Simulation summary

We ran DFT-PBEsol on the band of the In-Cl stretch of Cl bonded to In (one mode per cell) at the reacting site after the step MoO2Cl2 → MoO2Cl* + Cl* on adsorbate-free InP(110) (1.5 nm² supercell) (remark: the product may have lower forms) and found that its average bond length for the stretching mode is 2.375 Å.

When the band of the antisymmetric Si-C stretch of CH3 bonded to Si (mixed with the rock of CH3 bonded to Si; 2 modes per cell) at the reacting site after the step O-H* + SiMe3(NMe2) → O-SiMe3* + HNMe2 on amorphous InGaZnO4 with 6.9 OH per nm² (1.2 nm² cell) is calculated with r²SCAN+rVV10 (remark: one small patch, and a learned potential made the glass; the product may have lower forms), the average bond length for the stretching mode is 1.868 Å, the longitudinal Cartesian force constant between the bonded atoms is 14.7 eV/Å² and the portion of the band attributable to the stated motion is 51 %.

We ran r²SCAN+rVV10 on the band of the Ge-Si stretch of SiH3 bonded to Ge (one mode per cell) at the reacting site after the step SiH4(g) → SiH3* + H* (at two bonded surface atoms (bare Ge and bare Ge)) on Si(110) with adsorbed H covering the rest of the surface (1.3 nm² supercell) (remark: the product may have lower forms) and found that its average bond length for the stretching mode is 2.386 Å and its longitudinal Cartesian force constant between the bonded atoms is 8.1 eV/Å².

When the band of the Si-O stretch of OH bonded to Si (mixed with the motion of the slab's own bonds; bend of OH bonded to Si; 2 modes per cell) at the reacting site after the step O-H* + HfCl4 → O-HfCl3* + HCl on Si0.5Ge0.5(100) with OH on the Si atom and H on the Ge atom of every dimer, alternating sides along the row (1.2 nm² supercell) is calculated with DFT-PBEsol (remark: one random arrangement of the alloy; the product may have lower forms), the average bond length for the stretching mode is 1.662 Å.

When the band of the Si-O stretch of OH bonded to Si (mixed with the bend of OH bonded to Si; motion of the slab's own bonds; 5 modes per cell) at the reacting site before the step Y-O-H* + HfCl4 → Y-O-HfCl3* + HCl (earlier: YCp3 binds at O-H and loses Cp as CpH, then H2O replaces the grafted group's Cp with OH, releasing CpH (twice)) on α-cristobalite SiO2(101) surface with 4.9 single silanol groups per nm² (1.6 nm² supercell) is calculated with DFT-PBEsol (remark: one OH had gained or lost an atom beforehand, which the equation doesn't show), the average bond length for the stretching mode is 1.639 Å.

We ran DFT-PBEsol on the band of the Mo-O stretch of O bonded to Mo (one mode per cell) at the reacting site after the step MoO2Cl2 → MoO2Cl* + Cl* on clean (110) facet of rutile TiO2 (1.1 nm² supercell) (remark: the product may have lower forms) and found that its average bond length for the stretching mode is 1.674 Å.

We ran DFT-PBEsol on the band of the C-H stretch of CH3 bonded to C (the higher in wavenumber of 2 such; one mode per cell) at the reacting site after the step ZnEt2 → ZnEt* + Et* on Ru(0001)-(2×2)-O (hcp hollow, 1/4 ML) (1.0 nm² supercell) (remark: the product may have lower forms) and found that its average bond length for the stretching mode is 1.108 Å.

We ran rev-vdW-DF2 on the band of the antisymmetric C-H stretch of CH3 bonded to C (2 modes per cell) at the reacting site after the step N-Hf(NH2)(NEtMe)2* + NH3 → N-Hf(NH2)2(NEtMe)* + HNEtMe (earlier: Hf(NEtMe)4 binds at N-H and loses NEtMe as HNEtMe, then NH3 replaces the grafted group's NEtMe with NH2, releasing HNEtMe) on β-Si3N4(0001) with NH2 and NH coverages of 6.0 and 6.0 nm⁻² (1.5 nm² supercell) (remark: the product may have lower forms) and found that its average bond length for the stretching mode is 1.102 Å.

When the band of the symmetric Ti-F stretch of F bonded to three Ti (mixed with the motion of the slab's own bonds; the lower in wavenumber of 2 such; 11 modes per cell) on TiN(111), with a full layer of F in the places of the next N (0.9 nm² supercell) is calculated with rev-vdW-DF2 (remark: an idealized termination), the average bond length for the stretching mode is 2.140 Å.

We ran DFT-PBEsol on the band of the Hf-N stretch of NH bonded to C and Hf (mixed with the skeletal bend at CH bonded to two C; bend of NH bonded to C and Hf; the higher in wavenumber of 2 such; one mode per cell) at the reacting site after the step OH* + aniline → NHPh* + H2O on OH-covered monoclinic HfO2(-111) (2.3 terminal OH nm⁻², 2.3 bridging OH nm⁻²) (1.3 nm² supercell) (remark: the product may have lower forms) and found that its average bond length for the stretching mode is 2.133 Å.

When the band of the N-H stretch of NH bonded to three Al (one mode per cell) at the reacting site before the step N-H* + N-Hf(NH2)3* → (N)2Hf(NH2)2* + NH3 (earlier: HfCl4 binds at N-H and loses Cl as HCl, then NH3 replaces the grafted group's Cl with NH2, releasing HCl (three times)) on NH2/H-terminated AlN(10-10) (one NH2 on each surface Al, one H on each surface N) (0.9 nm² supercell) is calculated with DFT-PBEsol (remark: another conformer than in r2SCAN+rVV10), the average bond length for the stretching mode is 1.031 Å.

We ran r²SCAN+rVV10 on the band of the C-H stretch of CH2 bonded to C and three Mo (the higher in wavenumber of 2 such; one mode per cell) at the reacting site after the step Et* → CH2=CH2* + H* (earlier: Et is adsorbed alone) on Mo(110) with no preadsorbed species (1.1 nm² supercell) (remark: the product may have lower forms) and found that its average bond length for the stretching mode is 1.098 Å and its longitudinal Cartesian force constant between the bonded atoms is 29.2 eV/Å².

When the band of the antisymmetric C-H stretch of CH3 bonded to N (4 modes per cell) at the reacting site after the step SiMe3(NMe2) → SiMe3* + NMe2* on Cu(110) with no preadsorbed species (1.1 nm² supercell) is calculated with DFT-PBEsol (remark: the product may have lower forms), the average bond length for the stretching mode is 1.110 Å.

When the band of the symmetric Si-C stretch of CH3 bonded to Si (one mode per cell) at the reacting site after the step O-H* + SiMe3(NMe2) → O-SiMe3* + HNMe2 on OH/H-terminated GaAs(110) (one OH on each surface Ga, one H on each surface As) (1.4 nm² supercell) is calculated with r²SCAN+rVV10 (remark: the product may have lower forms), the average bond length for the stretching mode is 1.869 Å and the longitudinal Cartesian force constant between the bonded atoms is 14.6 eV/Å².

We ran rev-vdW-DF2 on the band of the Al-O stretch of OH bonded to two Al and Hf (one mode per cell) at the reacting site before the step O-H* + O-Hf(OH)3* → (O)2Hf(OH)2* + H2O (earlier: HfCl4 binds at O-H and loses Cl as HCl, then H2O replaces the grafted group's Cl with OH, releasing HCl (three times)) on hydroxylated α-Al2O3(0001), with 15.3 bridging OH per nm² (1.4 nm² cell) and found that its average bond length for the stretching mode is 1.857 Å.

We ran rev-vdW-DF2 on the band of the Rh-O stretch of O bonded to Mo and Rh (2 modes per cell) at the reacting site before the step MoO2Cl* → MoO2* + Cl* (earlier: MoO2Cl2 dissociates at its bond to Cl) on bare Rh(111) (1.0 nm² cell) and found that its average bond length for the stretching mode is 2.115 Å.